monoclinic LiV3O8 (space group No. 11)
functional: r2SCAN meta-GGA
ρ_calc: 3.54 g cm⁻³
energy relative to competing phases: -12 meV atom⁻¹
atomisation energy per atom: 5.68 eV atom⁻¹

Ti4C2Bi2O (space group P-3m1)
functional: r2SCAN meta-GGA
ρ_calc: 7.69 g cm⁻³
energy relative to competing phases: 47 meV atom⁻¹
atomisation energy per atom: 5.73 eV atom⁻¹
DOS at EF: 0.42 per eV per atom

CoNi8Ga3 (space group C2/m)
functional: r2SCAN meta-GGA
ρ_calc: 9.16 g cm⁻³
energy relative to competing phases: 27 meV atom⁻¹
atomisation energy per atom: 4.45 eV atom⁻¹
DOS at EF: 0.61 per eV per atom

monoclinic CuAu (space group No. 12)
functional: r2SCAN meta-GGA
ρ_calc: 14.82 g cm⁻³
atomisation energy per atom: 3.69 eV atom⁻¹
DOS at EF: 0.259 per eV per atom
lab value: CuAu (tetra-auricupride, P4/mmm): density 15.03 g/cm³

triclinic Cs2Na2SnSi11As10P2 (space group No. 1)
functional: r2SCAN meta-GGA
ρ_calc: 3.29 g cm⁻³
energy relative to competing phases: 50 meV atom⁻¹
atomisation energy per atom: 3.61 eV atom⁻¹

KY2AsTe2 (space group P-3m1)
functional: r2SCAN+rVV10
ρ_calc: 4.90 g cm⁻³
energy relative to competing phases: 32 meV atom⁻¹
atomisation energy per atom: 4.64 eV atom⁻¹

trigonal CoTe3 (space group No. 162)
functional: r2SCAN+rVV10
ρ_calc: 7.33 g cm⁻³
energy relative to competing phases: 56 meV atom⁻¹
atomisation energy per atom: 3.21 eV atom⁻¹
DOS at EF: 0.40 per eV per atom

orthorhombic BaZnS2 (space group No. 62)
functional: r2SCAN+rVV10
ρ_calc: 4.53 g cm⁻³
atomisation energy per atom: 4.22 eV atom⁻¹

trigonal Na2PtCuSn2 (space group No. 156)
functional: r2SCAN meta-GGA
ρ_calc: 7.52 g cm⁻³
energy relative to competing phases: 121 meV atom⁻¹
atomisation energy per atom: 3.28 eV atom⁻¹
DOS at EF: 0.34 per eV per atom

rhombohedral TiVB2C (space group No. 166)
functional: DFT-LDA
ρ_calc: 5.29 g cm⁻³
energy relative to competing phases: 37 meV atom⁻¹
DOS at EF: 0.29 per eV per atom

tetragonal TiZnGe (space group No. 139)
functional: r2SCAN meta-GGA
ρ_calc: 6.67 g cm⁻³
energy relative to competing phases: 28 meV atom⁻¹
atomisation energy per atom: 3.76 eV atom⁻¹
DOS at EF: 0.42 per eV per atom

trigonal Cs4Pt3O3(TeO3)2 (space group No. 157)
functional: r2SCAN+rVV10
ρ_calc: 7.10 g cm⁻³
energy relative to competing phases: 136 meV atom⁻¹
atomisation energy per atom: 4.06 eV atom⁻¹

tetragonal Sc4Ag3Zn3 (space group No. 123)
functional: r2SCAN meta-GGA
ρ_calc: 6.30 g cm⁻³
energy relative to competing phases: 48 meV atom⁻¹
atomisation energy per atom: 3.22 eV atom⁻¹
DOS at EF: 0.69 per eV per atom

tetragonal Ti2ReTl (space group No. 129)
functional: r2SCAN+rVV10
ρ_calc: 11.11 g cm⁻³
atomisation energy per atom: 5.20 eV atom⁻¹
DOS at EF: 0.91 per eV per atom

cubic Sr8O7 (space group No. 225)
functional: r2SCAN meta-GGA
ρ_calc: 4.76 g cm⁻³
energy relative to competing phases: 63 meV atom⁻¹
atomisation energy per atom: 5.00 eV atom⁻¹

orthorhombic Ga2O3 (space group No. 62)
functional: r2SCAN+rVV10
ρ_calc: 5.99 g cm⁻³
energy relative to competing phases: -366 meV atom⁻¹
atomisation energy per atom: 5.07 eV atom⁻¹
lab value: Ga2O3 (hexagonal): density 6.44 g/cm³; Ga2O3 (β, monoclinic, C2/m): cohesive energy 4.9031 eV per atom (0 K)

tetragonal ZnSn2Sb (space group No. 122)
functional: r2SCAN+rVV10
ρ_calc: 5.62 g cm⁻³
energy relative to competing phases: 167 meV atom⁻¹
atomisation energy per atom: 2.73 eV atom⁻¹
DOS at EF: 0.53 per eV per atom

Ca2As2O7 (space group C2)
functional: r2SCAN+rVV10
ρ_calc: 3.63 g cm⁻³
energy relative to competing phases: 20 meV atom⁻¹
atomisation energy per atom: 5.08 eV atom⁻¹

triclinic Na3ScCl6 (space group No. 1)
functional: r2SCAN+rVV10
ρ_calc: 2.21 g cm⁻³
energy relative to competing phases: 31 meV atom⁻¹
atomisation energy per atom: 3.82 eV atom⁻¹

orthorhombic LaIr2Ga3 (space group No. 63)
functional: r2SCAN meta-GGA
ρ_calc: 11.09 g cm⁻³
energy relative to competing phases: 30 meV atom⁻¹
atomisation energy per atom: 5.20 eV atom⁻¹
DOS at EF: 0.43 per eV per atom

triclinic Li3SrSiO3N (space group No. 2)
functional: r2SCAN meta-GGA
ρ_calc: 3.35 g cm⁻³
energy relative to competing phases: 58 meV atom⁻¹
atomisation energy per atom: 4.93 eV atom⁻¹

trigonal AlP2O6NH3F (space group No. 143)
functional: r2SCAN meta-GGA
ρ_calc: 2.62 g cm⁻³
energy relative to competing phases: 9 meV atom⁻¹
atomisation energy per atom: 4.93 eV atom⁻¹

monoclinic HgGeSiO5 (space group No. 15)
functional: r2SCAN meta-GGA
ρ_calc: 7.07 g cm⁻³
energy relative to competing phases: 42 meV atom⁻¹
atomisation energy per atom: 4.78 eV atom⁻¹

GdSi23O47F (space group P1)
functional: r2SCAN meta-GGA
ρ_calc: 2.79 g cm⁻³
energy relative to competing phases: 41 meV atom⁻¹
atomisation energy per atom: 6.44 eV atom⁻¹